HSE06 gives the silicon–oxygen complex (Si_Zr–O_i) in m-zirconia (charge +1, spin 1/2, about C1 symmetry, nucleus: Zr with 8 O at 2.04 to 2.71 Å, 2.71 Å from the atom with the most spin) (remark: the isotropic part lacks core polarization) a Zr-91 spin-dipolar hyperfine constant A_dip (A∥ = A_iso + 2A_dip) of 0.27 MHz.